Simulation summary

Crystal, Space group, System, Functional, Result
HfPt2Au, P4/mmm, on the lattice of HfPt2Ni, hybrid DFT (HSE06), lowest optical phonon frequency at Γ (imaginary shown as negative) 115.5 cm⁻¹
HfPtSSe3, "P3m1, no. 156", under 3 GPa pressure, rVV10, lowest optical phonon frequency at Γ (imaginary shown as negative) 33.72 cm⁻¹
V2Ni3, "I4/mmm, no. 139", -, BEEF-vdW, lowest optical phonon frequency at Γ (imaginary shown as negative) 121.1 cm⁻¹
InGa5Se5S, Cm, -, HSE06+D3(BJ), lowest optical phonon frequency at Γ (imaginary shown as negative) 56.18 cm⁻¹
Ti2Sn2Te3SSe4, P1, +2.4% shear strain between [010] and [001], DFT (r2SCAN), lowest optical phonon frequency at Γ (imaginary shown as negative) 31.06 cm⁻¹
FePt2Zn, "P4/mmm, no. 123", -, hybrid DFT (HSE06), lowest optical phonon frequency at Γ (imaginary shown as negative) 74.46 cm⁻¹
C2H3AgClN, "P2_1/m, no. 11", under 1.5 GPa pressure, rVV10, lowest optical phonon frequency at Γ (imaginary shown as negative) 29.96 cm⁻¹
CaB2Se4, "Cccm, no. 66", -, DFT (r2SCAN), lowest optical phonon frequency at Γ (imaginary shown as negative) 53.53 cm⁻¹; average electronic part of the relative permittivity 5.820; long-wavelength refractive index n_∞ averaged over polarisation directions 2.413
Ca2LaInN, "P4/mmm, no. 123", -, DFT-PBEsol, lowest optical phonon frequency at Γ (imaginary shown as negative) 45.02 cm⁻¹
ZrNbSi2O7, "C2, no. 5", -, CHGNet 0.3.0 (machine-learned potential), lowest optical phonon frequency at Γ (imaginary shown as negative) 79.45 cm⁻¹
ordered Ba0.5Ca0.5F2, "Cmcm, no. 63", -, DFT (r2SCAN), lowest optical phonon frequency at Γ (imaginary shown as negative) -97.02 cm⁻¹; average electronic part of the relative permittivity 2.119; long-wavelength refractive index n_∞ averaged over polarisation directions 1.456
BaCo2F6, "P-31m, no. 162", +1.6% uniaxial strain parallel to [11-20], DFT-PBEsol, lowest optical phonon frequency at Γ (imaginary shown as negative) 73.40 cm⁻¹
Hg5S3Te2, R3m, -, DFT-PBEsol, lowest optical phonon frequency at Γ (imaginary shown as negative) 15.57 cm⁻¹
Cu2Al3, "P-3m1, no. 164", +1% uniaxial strain parallel to [11-20], PET-MAD-S 1.6 (machine-learned potential), lowest optical phonon frequency at Γ (imaginary shown as negative) 121.2 cm⁻¹
Nb2PtAl3, "Cmmm, no. 65", +2% isotropic strain within the (001) plane, HISS, lowest optical phonon frequency at Γ (imaginary shown as negative) 52.85 cm⁻¹
PtCu3, Pm-3m, +1% uniaxial strain along [110], DFT-PBEsol, lowest optical phonon frequency at Γ (imaginary shown as negative) 139.7 cm⁻¹
CuSc2O, "R3m, no. 160", -, hybrid DFT (HSE06), lowest optical phonon frequency at Γ (imaginary shown as negative) 144.2 cm⁻¹
AuGaSe2, "I-42d, no. 122", -, DFT (r2SCAN), lowest optical phonon frequency at Γ (imaginary shown as negative) -25.42 cm⁻¹
CaPdP2O6, "R3, no. 146", -, DFT (r2SCAN), lowest optical phonon frequency at Γ (imaginary shown as negative) 76.92 cm⁻¹; average electronic part of the relative permittivity 3.051; long-wavelength refractive index n_∞ averaged over polarisation directions 1.747
LaRu2GeP, I4mm, +1% biaxial strain in the (001) plane, hybrid DFT (HSE06), lowest optical phonon frequency at Γ (imaginary shown as negative) 115.7 cm⁻¹
B1 zinc(II) oxide, -, "uniaxial strain ∥ [001]: +1%, transverse dimensions constant", rigid-ion Morse (force field), lowest optical phonon frequency at Γ (imaginary shown as negative) 292.8 cm⁻¹
BaTa2As2O11, "R-3m, no. 166", -, hybrid DFT (HSE06), lowest optical phonon frequency at Γ (imaginary shown as negative) -64.25 cm⁻¹
Ge5C, "P2_1, no. 4", "uniaxial strain ∥ [010]: +4.5%, transverse dimensions constant", DFT (r2SCAN), lowest optical phonon frequency at Γ (imaginary shown as negative) 58.14 cm⁻¹
ordered Mg0.5Cd0.5O, "R3m, no. 160", -, DFT-PBEsol, lowest optical phonon frequency at Γ (imaginary shown as negative) 84.51 cm⁻¹